Computed values

Within r2SCAN, Pb2SbAsO4I2 (#38) (remark: doubtful: the cell and its end members may not have kept one structure) is found to have an energy of mixing from PbSbO2I and PbAsO2I in the Cmcm structure of 6.163 meV/atom.